formula; symmetry; functional; largest spin moment on one atom [μB]
V2Mo4InO17; P-3m1; PBE+U; 0.740
Li5Cr2Ni5O12; C2; PBE+U; 2.240